Task: estimate the WC result for MnCd3O4 (No. 123).
Answer: net magnetization 0.0 μB per atom

Q: What does MACE-MPA-0 (machine-learned potential) give for PbSrRu2O6 (Fm-3m)?
A: The bulk modulus B0 is 165 GPa.

Q: What does DFT-PBEsol give for CoPt3GeSi3 (No. 6) (remark: doubtful: it includes the strain energy of another functional's geometry)?
A: The heat of formation is -0.6 eV atom⁻¹.

Task: estimate the SevenNet-l3i5 (machine-learned potential) result for LaTiNO2 (No. 24).
Answer: atomic volume 13 Å^3/atom